Task: estimate the RPBE on r²SCAN geometries result for a chromium atom occupying a titanium lattice site (CrTi) in hexagonal titanium silicon carbide (Ti<sub>3</sub>SiC<sub>2</sub>) (space group #194) (lowest-energy inequivalent site) (remark: not checked against measurements).
Answer: defect formation energy of dissolved Cr, chemical potentials fixed by bulk Cr and bulk Ti 1.57 eV

Task: estimate the r²SCAN on HSE06 geometries result for the magnesium–zinc complex (MgGa–ZnGa) in gallium nitride (GaN) (charge -1, spin 1/2, about C1 symmetry, nucleus: Ga with 4 N at 1.92 to 1.95 Å, 1.92 Å from the atom with the most spin, mean of 2 alike) (remark: the isotropic part lacks core polarization; in a test radical the isotropic part was over 25% off the all-electron value).
Answer: A<sub>iso</sub>(⁶⁹Ga) -81.7 MHz and axial hyperfine coupling constant b of ⁶⁹Ga (with A∥ = a + 2b) -1.97 MHz

Task: estimate the r²SCAN+rVV10//rev-vdW-DF2 result for the reaction HCOOH* → HCOO* + H* on Ru(0001) precovered with 1.3 dmpd per nm² (1.59 nm² cell, dmpd: 2,4-dimethylpentadienyl) (remark: the same calculation in rev-vdW-DF2 missed its lab check on clean surfaces' barriers; any barrier to entering the layer is left out).
Answer: apparent activation barrier, referenced to the gas-phase reactant -0.77 eV

Task: estimate the r²SCAN on r²SCAN+rVV10 geometries result for an O atom (in C4H10AlO; bonded to C and Al, and to Ir of the surface) of the adsorbed product of the step AlMe2(OiPr) → AlMe(OiPr)* + Me* on clean Ir(111) surface (θ = 0.98 nm⁻²) (remark: the product may have lower forms).
Answer: Bader effective charge of oxygen in the ground state -1.27 e, Bader atomic charge q(O) in the core-hole final state, hole charge counted -0.80 e and Bader electrons gained by the adsorbate upon core-hole creation (overestimates the charge transfer) 0.51

Q: What does DD-PBE0 on r²SCAN geometries give for molybdenum interstitial in amorphous Al<sub>3</sub>O<sub>3</sub>N (q = +4, E<sub>F</sub> = E<sub>g</sub>/2 above the VBM, average of the lowest-energy sites of all cells) (remark: not checked against measurements; a learned potential made the glass; the glass settled further in some cells)?
A: The incorporation energy relative to an isolated Mo atom is -1.36 eV.

Q: What does HSE06 on r²SCAN geometries give for an O atom (bonded to 2 In and 1 Zn; 3.74 Å from the defect) at interstitial H (charge -1; as H on metal; nearest metals Zn at 1.7 Å, In at 2.1 Å, In at 2.2 Å, In at 3.0 Å and In at 3.0 Å) in amorphous indium-zinc oxide (2:1 In:Zn) (remark: such values missed their lab check; a learned potential made the glass; usually not the lowest form at this charge)?
A: The ¹⁷O quadrupolar coupling constant C_Q is 3.39 MHz.

Task: estimate the r²SCAN on HSE06 geometries result for Nb on C's site in C (space group Fd-3m) (charge 0, spin 1/2, about D2d symmetry, nucleus: C with 3 C at 1.49 to 1.50 Å and 1 Nb at 1.89 Å, 1.89 Å from the atom with the most spin, mean of 4 alike).
Answer: spin density integrated over the atom's Voronoi cell 0.023 electrons

Q: What does HISS give for an O vacancy with added N near the interface of orthorhombic Hf<sub>0.5</sub>Zr<sub>0.5</sub>O<sub>2</sub>(100) on amorphous SiO<sub>2</sub> (orthorhombic Hf<sub>0.5</sub>Zr<sub>0.5</sub>O<sub>2</sub> side, distance to interface 1 = 0.3 Å) (remark: one site in one model; a metastable level in HSE06; the passivant doesn't stay bonded at the defect; includes a wider rearrangement of the stack; its depth differs with its charge; the same calculation in HSE06 missed its lab check)?
A: The position of the +5/+4 level above the valence-band top of orthorhombic Hf<sub>0.5</sub>Zr<sub>0.5</sub>O<sub>2</sub> is 2.63 eV.

Task: estimate the r²SCAN+rVV10 result for Ca-doped polar orthorhombic Hf<sub>0.75</sub>Zr<sub>0.25</sub>O<sub>2</sub> (Pca2₁) with Ca on 6.25% of cation sites and charge-compensating vacancies on 3.12% of O sites (0 GPa, Hf<sub>23</sub>Zr<sub>7</sub>Ca<sub>2</sub>O<sub>62</sub> quasirandom supercell, single configuration, single domain, 1-axis on the long axis, 3-axis on the polarization vector as defined from cubic fluorite) (remark: not checked against measurements).
Answer: elastic modulus C11 368 GPa, elastic modulus C22 375 GPa, elastic modulus C33 378 GPa, elastic modulus C23 127 GPa, elastic modulus C13 119 GPa and elastic modulus C12 148 GPa

Task: estimate the r²SCAN with semicore states result for an O atom (bonded to 1 In and 3 Zn at 1.95 to 2.09 Å) in amorphous indium-zinc oxide (1:3 In:Zn) (pristine, quenched model 7) (remark: such values missed their lab check; a learned potential made the glass).
Answer: ¹⁷O quadrupolar coupling constant C_Q 2.16 MHz

Q: What does DFT-r2SCAN give for Mg-for-Ni substitution at the (011) twin interface in MnP-type NiSi (solute coverage of one atom per 0.66 nm²) (remark: not checked against measurements)?
A: The Rice-Wang change in work of separation per solute atom, solute left in its as-cleaved position (negative if embrittling) is -1.39 eV, the change in ideal work of separation per area, solute remaining where cleavage leaves it is -0.34 J/m² and the E(solute at its as-cleaved free-surface site) − E(solute substituted in bulk NiSi) is -2.23 eV.

Task: estimate the PBE0-D3(BJ)/SMD//B3LYP-D4 result for the aqueous oxidation of the Si-H bond of Si-H at a corner of a ten-atom cage cut from silicon and capped with H, as on a (111) face (a cluster model of silicon) by H2O2 with HF (extra explicit H2O: 3, etchant: 1 M and preassociated, oxidation: single-step) (remark: this method missed its lab check).
Answer: Gibbs free energy barrier at 25 °C (largest rise from the reactants or any preceding minimum) 131.4 kJ/mol and log10 of the per-bond transition state theory rate in s⁻¹ at 25 °C with 1 M preformed etchant complex -10.2

Task: estimate the collision-limit rate theory on CCSD(T)//ωB97X-D3(BJ) result for gas-phase abstraction from SiH(CH<sub>3</sub>)<sub>3</sub> by atomic bromine to form SiH(CH<sub>2</sub>)(CH<sub>3</sub>)<sub>2</sub> and HBr (remark: this method's rates of abstraction were about tenfold off measurements; no saddle was found, and the real rate may be far lower; a second search found a slower path, over a saddle).
Answer: upper-bound log₁₀[k<sub>∞</sub>(100 °C)/(cm³ molec⁻¹ s⁻¹)] -15.2, upper-bound log₁₀[k<sub>∞</sub>(200 °C)/(cm³ molec⁻¹ s⁻¹)] -13.5, upper-bound log₁₀[k<sub>∞</sub>(300 °C)/(cm³ molec⁻¹ s⁻¹)] -12.4 and upper-bound log₁₀[k<sub>∞</sub>(400 °C)/(cm³ molec⁻¹ s⁻¹)] -11.6

Q: What does PBEsol ΔSCF on r²SCAN+rVV10 geometries give for an Al atom (in C4H10Al; bonded to 2 C, and to 2 F of the surface) of reacted AlEt3 (split into C4H10AlF (with F from the slab, on F) and C2H5 (on Si)) on 2×1-reconstructed Si(100) slab with both atoms of every dimer singly F-terminated (θ = 0.85 nm⁻²) (remark: not checked against measurements; other products may be lower)?
A: The Al 2p3/2 binding energy shift with respect to Al bound to 3 C in gas-phase triethylaluminum is 0.43 eV.

Q: What does DFT-r2SCAN give for N on O's site with added H near the interface of amorphous Al2O3 on amorphous InGaZn4O7 (6.4 Å into the amorphous InGaZn4O7 from interface 1) (remark: one site in one model; a metastable level in HSE06; the glass itself may hold the carrier; includes a wider rearrangement of the stack; the same calculation in HSE06 missed its lab check)?
A: The (+5/+4) charge transition level above the VBM of amorphous InGaZn<sub>4</sub>O<sub>7</sub> is 0.34 eV and the (+4/+3) charge transition level above the VBM of amorphous InGaZn<sub>4</sub>O<sub>7</sub> is 0.11 eV.

Q: What does DFT-HSE06 give for an O vacancy near the interface of amorphous SiO2 on β-Ga2O3(-201) (4.2 Å into the amorphous SiO2 from interface 2, at a site bonded to 2 Si) (remark: one site in one model; this method missed its lab check)?
A: The spacing of the (q/q−1) and (q+1/q) charge transition levels, U_eff = ε(q/q−1) − ε(q+1/q), at q = +1 is 0.20 eV.